RPBE ΔSCF on r2SCAN+rVV10 geometries predicts that a C atom (bonded to 3 C and Ru; one of 2 alike) of intact adsorbed tricarbonyl(2,3-dimethylbutadiene)ruthenium on O(2×2)/Ru(0001) surface with hcp-site O at 1/4 ML coverage (0.99 nm⁻² coverage) (remark: not checked against measurements; at best metastable, as a reacted form is lower) has a core-level C 1s binding-energy shift (relative to C bonded to 3 C and Ru in gaseous Ru(dmbd)(CO)3, after adding the adsorbate-free surface's work function) of -1.03 eV.